DFT results

[HSE06 on r2SCAN geometries] amorphous InGaZnO4 (cooled at 270 K/ps), O atom (bonded to 1 In and 2 Ga; 1.66 Å from the defect) at interstitial H (charge +1; as a hydroxyl; nearest metals Zn at 2.3 Å, Zn at 2.4 Å, Ga at 2.5 Å, Ga at 2.8 Å and In at 3.2 Å) (remark: such values missed their lab check; a learned potential made the glass): ¹⁷O quadrupolar coupling constant C_Q = 5.30 MHz